| Compound | Case | Theory | Remark | Result |
|---|---|---|---|---|
| 2H-molybdenum disulfide | F dopant on a S site, 2H polytype, at the measured lattice, charge +1, atom: S with 3 Mo at 2.38 to 2.41 Å, 4.2 Å from the defect | HSE06 ΔSCF on r²SCAN geometries | such values missed their lab check, which had only other elements | ΔE_B(S 2p) relative to the perfect crystal 0.53 eV |
| the aqueous cleavage of the Si-C bond of Si(OSiH3)2(OH)-CH3 (a cluster model of a low-k organosilicate) by acid hydrolysis with H3O⁺ | 3 further explicit waters, etchant at 1 mol/L, dissociative path | ωB97M-V/C-PCM//B3LYP-D4 | this method missed its lab check; probably too high, as the hydronium must stay beside the bond | complexation free energy at 25 °C (reactant complex minus separated reactants) 43.5 kJ/mol; Gibbs energy of the first transition state relative to the separated reactants (Si-C breaks and 3 H transfers, 25 °C) 193.2 kJ/mol; Gibbs energy of the first intermediate relative to the separated reactants (with the bond broken and nothing in its place, 25 °C) 175.6 kJ/mol; Gibbs energy of the second intermediate relative to the separated reactants (with the bond whole, 25 °C) 175.5 kJ/mol; relative Gibbs energy of the post-reaction complex (25 °C, separated reactants as zero) -44.2 kJ/mol |
| amorphous SiO2 surface at a coverage of 4.1 Si-CH3 groups per nm² | C atom (in a molecule with no bond to the surface; bonded to H and 2 N; C-N 1.32 to 1.34 Å) of intact adsorbed 1,2,4-triazole, coverage 0.69 per nm² | HSE06 ΔSCF on r²SCAN+rVV10 geometries | its lab check passed, but had no case like this; one small patch, and a learned potential made the glass | C 1s binding energy (referenced to the vacuum level of the adsorbate-free surface, calibrated to one measured line) 291.12 eV |
| amorphous In-Ga-Zn oxide (In:Ga:Zn = 4:2:3) | Zn atom (bonded to 4 O; 3.25 Å from the defect) at an O vacancy (charge 0; the missing O was bonded to 3 In and 1 Zn; nearest metals In at 1.9 Å, In at 2.2 Å, Zn at 2.3 Å, In at 2.3 Å and Zn at 3.2 Å) | LAK on r²SCAN geometries | such values missed their lab check; a learned potential made the glass; it may ionize in a larger cell | ⁶⁷Zn quadrupolar coupling constant C_Q 14.3 MHz |
| Ti substituting for Si in a stack of amorphous SiO2 sandwiched between Mo(110) electrodes, with 1.8 nm⁻² of excess O | 2.5 Å from the electrode's outer plane at interface 1, at a site bonded to 4 O, 8.9×10¹³ per cm² | HSE06 | one site in one model; includes another atom's leaving its site | electron transfer to the electrode from the defect (QTAIM/Bader), number of electrons -0.48; Bader charge on Ti 1.81 e |
| neutral Si–Ge bond hydrolysis in Si(SiH3)2(OH)–GeH3 (SiGe cluster model) in water | 3 further explicit waters, in pure water, direct path with no adduct | ωB97M-V/SMD//B3LYP-D4 | this method missed its lab check; ωB97M-V's barriers for Ge and SiGe are far above those from measured etch rates | Gibbs energy of activation at 25 °C taken as the largest increase from the reactants or any preceding minimum 74.8 kJ/mol; log10 of the reaction rate per bond in 1/s from the Eyring equation for pure water at 25 °C -0.3 |
| single Zr atom on freestanding 1T-SnS2 monolayer with one S vacancy in the top S layer | at its deepest site | r²SCAN+rVV10 | a lower state that displaces an atom of the sheet isn't counted | Δz from the sheet mid-plane (positive upward) -0.10 angstrom; QTAIM charge of Zr 2.02 e; site-projected moment of Zr (Hirshfeld scheme) 0.00 Bohr magnetons; total spin moment M_tot 0 Bohr magnetons; minimum Zr–S distance 2.42 angstrom; minimum Zr–Sn distance 3.16 angstrom |
| dissociative electron ionisation of an isolated MoOCl(NH2) molecule into MoO(NH2)⁺, atomic chlorine and 2 outgoing electrons | - | r²SCAN-D4//ωB97X-D3(BJ) | not checked against measurements; a ground state's spin is unsure | thermodynamic energy threshold E_thr at 0 K 12.18 eV |
| amorphous ternary oxide containing gallium and zinc in a mole ratio of 2 to 1 | Zn atom (neighbours O at 1.93, 1.96, 1.96 and 2.00 Å; H at 1.71 Å; nearest metal Ga at 2.88 Å; 1.71 Å from the defect) at interstitial H (charge 0; as H on metal; nearest metals Zn at 1.7 Å, Ga at 1.9 Å, Ga at 2.6 Å, Zn at 2.8 Å and Ga at 3.4 Å) | HSE06 on r²SCAN geometries | a learned potential made the glass; the structure isn't a minimum in HSE06; the isotropic part lacks core polarization; this form is never the stable one in HSE06 | Fermi contact term a_iso for ⁶⁷Zn -41.8 MHz; principal value of A(⁶⁷Zn) with the smallest magnitude -21.8 MHz; intermediate-magnitude principal value of the ⁶⁷Zn hyperfine tensor -44.8 MHz; zinc-67 principal hyperfine parameter A of largest magnitude -58.9 MHz |
| RuO3 adsorbed on Ru(0001) already carrying 9.8 O adatoms per square nanometre | 1.02 nm² cell | rev-vdW-DF2 | this method missed its lab check on clean surfaces | adsorption energy (negative values indicate binding) -3.29 eV; adsorption energy difference from the bare surface (positive if weaker) 1.64 eV |
| CCHCHC(C)O* on Ir(211) | - | r²SCAN+rVV10//rev-vdW-DF2 | the same calculation in rev-vdW-DF2 missed its lab check | E_form (ref. CH4(g), H2O(g), H2(g)) 5.50 eV |
| a-InGaZnO4 model prepared by cooling at 270 K/ps | In atom (with a share of the trapped electrons; neighbours O at 2.10, 2.17, 2.20 and 2.34 Å; nearest metal In at 2.80 Å; 3.9 Å from the defect) at interstitial H (charge -1; as a hydroxyl; nearest metals Zn at 2.5 Å, In at 2.7 Å, Ga at 2.9 Å, In at 3.0 Å and In at 3.0 Å) | r2SCAN | a learned potential made the glass; it may ionize in a larger cell; metals trap two of the electrons, and in HSE06 such forms are almost never as stable as charge +1 | change in atomic-sphere s occupancy Δn_s (same atom, with the defect minus without) 0.13 |
| Si3N4 on (001)-oriented Si | N dangling bond (backed by two Si) with O in place of the N (charge 0; 0.6 Å into the amorphous Si3N4 from the interface; nearest its centre are O at 0.0 Å, Si at 1.6 Å and Si at 1.6 Å) in a stack | PBEsol on HSE06 geometries | atoms' shifts narrowly missed their lab check; one small model of the interface | defect-induced initial-state Si 2p binding-energy shift for one atom 1.6 Å from the defect center (lower-valued of 2 site types at that distance) 0.26 eV; defect-induced initial-state Si 2p binding-energy shift for one atom 1.6 Å from the defect center (higher-valued of 2 site types at that distance) 0.41 eV; defect-induced initial-state N 1s binding-energy shift for one atom 2.6 Å from the defect center (lower-valued of 2 site types at that distance) -0.26 eV; defect-induced initial-state N 1s binding-energy shift for one atom 2.6 Å from the defect center (higher-valued of 2 site types at that distance) 0.07 eV; defect-induced initial-state N 1s binding-energy shift for one atom 2.7 Å from the defect center (lower-valued of 2 site types at that distance) -0.02 eV; defect-induced initial-state N 1s binding-energy shift for one atom 2.7 Å from the defect center (higher-valued of 2 site types at that distance) 0.09 eV |
| F/TiN(111) (1 ML, adsorbed at the next-layer N sites) | reaction F* + H2 → H* + HF, 0.93 nm² cell, gas at 10 Pa | transition-state theory on optB88-vdW//r²SCAN+rVV10 | r2SCAN+rVV10 missed its lab check on barriers | log10(net TOF / s⁻¹) at 150 °C, without competing reactions -20.4; log10(net TOF / s⁻¹) at 250 °C, without competing reactions -16.0; log10(net TOF / s⁻¹) at 350 °C, without competing reactions -13.0; log10(net TOF / s⁻¹) at 450 °C, without competing reactions -10.9 |
| Mo(CH2CHCH2)3(CH2CHCH)(a) → Mo(CH2CHCH2)3(a) + CH2CHCH(a) on the molybdenum (110) surface | - | harmonic transition-state theory on r²SCAN+rVV10//rev-vdW-DF2 | the same calculation in rev-vdW-DF2 missed its lab check on barriers; the barrier may be far too high, as the path may not begin at the reactant's lowest pose; only an estimate, as no saddle converged | 200 °C forward rate constant, log10(k/s⁻¹) -3.2; 300 °C forward rate constant, log10(k/s⁻¹) 0.0; 400 °C forward rate constant, log10(k/s⁻¹) 2.2; log10(k_rev/s⁻¹) at 300 °C, per site at unit coverages -4.2 |
| clean Si(001)-(2×1) surface | band of the antisymmetric stretch of H bonded to two Si (one mode per cell) at the reacting site after the step Si2H6(g) → Si2H5* + H* (at the two atoms of one dimer (bare Si and bare Si)), 2.4 nm² cell | rev-vdW-DF2 | not checked against measurements; the product may have lower forms | I_IR per cell (E ⊥ surface) 84 km/mol |